Computed values

| crystal | space group | theory | result |
|---|---|---|---|
| Bi2TiZr2Sc | I4mm, No. 107 | r²SCAN+SOC | Sc orbital moment for magnetization along [110] 0.012 Bohr magnetons; Ti orbital moment for magnetization along [110] -0.053 Bohr magnetons; Ti orbital moment for magnetization along the c axis -0.028 Bohr magnetons |
| CuGdPbSe3 | Cmcm, No. 63 | r²SCAN+SOC | orbital moment μL of Gd for b-axis magnetisation 0.025 Bohr magnetons; local orbital moment on Gd for spin quantisation along the a axis 0.024 Bohr magnetons |
| Ca2MnNi3Ge4 | P-4m2 | r²SCAN+SOC | Mn orbital moment for magnetization along the c axis 0.012 Bohr magnetons; local orbital moment on Mn for spin quantisation along the a axis 0.014 Bohr magnetons |
| Fe2MnSi | Fm-3m | r²SCAN+SOC | Fe orbital moment for magnetization along [1 1 −1] 0.006 Bohr magnetons; Mn orbital moment for magnetization along [1 1 −1] 0.015 Bohr magnetons; Fe orbital moment for magnetization along [1 −1 0] 0.014 Bohr magnetons; Mn orbital moment for magnetization along [1 −1 0] 0.014 Bohr magnetons |
| Zr2MnAg | P4/mmm | r²SCAN+SOC | Zr orbital moment for magnetization along the c axis -0.021 Bohr magnetons; Mn orbital moment for magnetization along the c axis -0.003 Bohr magnetons; local orbital moment on Zr for spin quantisation along the a axis -0.012 Bohr magnetons; local orbital moment on Mn for spin quantisation along the a axis 0.000 Bohr magnetons |
| FeVHf | Imma, No. 74 | r²SCAN+SOC | local orbital moment on V for spin quantisation along the a axis -0.057 Bohr magnetons; local orbital moment on Fe for spin quantisation along the a axis 0.038 Bohr magnetons; Hf orbital moment for magnetization along the c axis -0.012 Bohr magnetons; V orbital moment for magnetization along the c axis -0.040 Bohr magnetons; Fe orbital moment for magnetization along the c axis 0.046 Bohr magnetons |
| Mn5CrTi2B2 | P4/mbm, No. 127 | r²SCAN+SOC | local orbital moment on Cr for spin quantisation along the a axis -0.011 Bohr magnetons |
| HfNiRu2B | P4/mmm | r²SCAN+SOC | Hf orbital moment for magnetization along the c axis -0.007 Bohr magnetons; Ni orbital moment for magnetization along the c axis 0.014 Bohr magnetons; Ru orbital moment for magnetization along the c axis 0.010 Bohr magnetons; local orbital moment on Ni for spin quantisation along the a axis 0.005 Bohr magnetons; local orbital moment on Ru for spin quantisation along the a axis 0.018 Bohr magnetons |
| Sc3Co8In | P3m1 | r²SCAN+SOC | In orbital moment for magnetization along the c axis 0.003 Bohr magnetons; local orbital moment on In for spin quantisation along the a axis 0.004 Bohr magnetons |
| TaNbCrMn | P4mm | r²SCAN+SOC | local orbital moment on Cr for spin quantisation along the a axis -0.010 Bohr magnetons; local orbital moment on Mn for spin quantisation along the a axis 0.012 Bohr magnetons |
| Cr2GdNaO8 | I-4m2, No. 119 | r²SCAN+SOC | Gd orbital moment for magnetization along the c axis 0.014 Bohr magnetons; local orbital moment on Gd for spin quantisation along the a axis 0.014 Bohr magnetons |
| Fe2Pt9Cu | P4/mmm | r²SCAN+SOC | Fe orbital moment for magnetization along the c axis 0.068 Bohr magnetons; local orbital moment on Fe for spin quantisation along the a axis 0.064 Bohr magnetons; local orbital moment on Cu for spin quantisation along the a axis 0.011 Bohr magnetons |
| SrCoNi2 | R-3m | r²SCAN+SOC | Co orbital moment for magnetization along the c axis 0.055 Bohr magnetons |
| RhNi6Ge | C2/m, No. 12 | r²SCAN+SOC | orbital magnetic moment of rhodium with spins along [−0.07 0 1] 0.051 Bohr magnetons; orbital magnetic moment of rhodium with spins along [1 0 0.57] 0.067 Bohr magnetons |
| Rh2CoFe | P4/mmm, No. 123 | r²SCAN+SOC | Fe orbital moment for magnetization along the c axis 0.064 Bohr magnetons; Rh orbital moment for magnetization along the c axis 0.072 Bohr magnetons; local orbital moment on Fe for spin quantisation along the a axis 0.063 Bohr magnetons; local orbital moment on Rh for spin quantisation along the a axis 0.070 Bohr magnetons |
| CrPt6Zn | P4/mmm | r²SCAN+SOC | local orbital moment on Cr for spin quantisation along the a axis 0.124 Bohr magnetons |